At the r²SCAN+rVV10 level, the (001) surface of Tl5SrTiVS8 (space group P21212) shows a surface energy of 0.31 J/m2.
At the r²SCAN+rVV10 level, BF6P (1-11) (space group P1, triclinic) shows a surface energy of 0.10 J/m2.
At the DFT (r2SCAN) level, Ca2O5Tl2 (132) (space group Cmc21, orthorhombic) shows a surface energy of 0.87 J/m2.
According to r²SCAN+rVV10, defect chalcopyrite Ga2HgS4 (102) has a surface energy of 0.66 J/m2.
At the DFT (r2SCAN) level, the (011) surface of Bi3NbO7 (space group C2221) shows a surface energy of 0.58 J/m2.
At the r²SCAN+rVV10 level, the (20-1) surface of RbVCl6 (space group C2/c) shows a surface energy of 0.22 J/m2.
According to DFT (r2SCAN), the (331) surface of Ba2OsH6 (space group Fm-3m) has a surface energy of 0.58 J/m2.
At the DFT (r2SCAN) level, AsGeO6Y (201) (space group P21/m, monoclinic) (remark: perhaps lowered by a distortion) shows a surface energy of 0.81 J/m2.
At the DFT (r2SCAN) level, BeO3Zn2 (100) (space group Cmc21, orthorhombic) shows a surface energy of 1.24 J/m2.
According to DFT (r2SCAN), As2Mg4Se3Sn (100) (space group I-4m2, tetragonal) has a surface energy of 0.63 J/m2.
At the r²SCAN+rVV10 level, Cl6TlV (101) (space group C2/c, monoclinic) shows a surface energy of 0.22 J/m2.
At the r²SCAN+rVV10 level, GaPt3Zn2 (103) (space group P4/mmm, tetragonal) shows a surface energy of 1.50 J/m2.
At the r²SCAN+rVV10 level, AlBi2Cs3 (001) (space group P21/c, monoclinic) shows a surface energy of 0.21 J/m2.
According to DFT (r2SCAN), the (1-20) surface of KTlRe2O8 (space group P1) has a surface energy of 0.16 J/m2.
According to r²SCAN+rVV10, AlGeSe (0001) (space group R-3m, rhombohedral) has a surface energy of 0.12 J/m2.
According to DFT (r2SCAN), the (101) surface of Lu5Zr3Co16 (space group P-4m2) has a surface energy of 2.07 J/m2.
According to DFT (r2SCAN), AlAs4CuSi2 (001) (space group P-42c, tetragonal) (remark: may be polar) has a surface energy of 0.89 J/m2.
At the r²SCAN+rVV10 level, GeInTe2 (110) (space group P21/c, monoclinic) (remark: perhaps lowered by a distortion) shows a surface energy of 0.23 J/m2.
According to DFT (r2SCAN), Al2As10Au3GaLi10Zn4 (041) (space group C2, monoclinic) has a surface energy of 0.57 J/m2.
At the DFT (r2SCAN) level, the (11-22) surface of Nb4CAs3 (space group P63/mmc) shows a surface energy of 2.19 J/m2.
According to DFT (r2SCAN), the (210) surface of LaTmSc2O6 (space group Pmc21) has a surface energy of 1.49 J/m2.
At the DFT (r2SCAN) level, half-Heusler BiCoHf (100) (spin-paired calculation) (remark: may be polar) shows a surface energy of 1.97 J/m2.
According to r²SCAN+rVV10, AsBa2H2PSr2 (110) (space group P21, monoclinic) has a surface energy of 0.65 J/m2.
At the DFT (LDA) level, orthorhombic CMo2 (111) shows a surface energy of 3.14 J/m2.